First-principles data

formula & space group & theory & density [g/cm³] & energy above competing phases [meV/atom] & cohesive energy [eV/atom] & experiment \\
\hline
KMg$_{2}$BiSe & #14 & r2SCAN+rVV10 & 4.12 & 35 & 2.89 & - \\
SnSe (tin selenide) & #92 & r2SCAN+rVV10 & 6.14 & 13 & 3.55 & SnSe (Pnma): density 6.18 g/cm³ (theoretical (fully dense) density), cohesive energy 619 kJ/mol (heats of formation) \\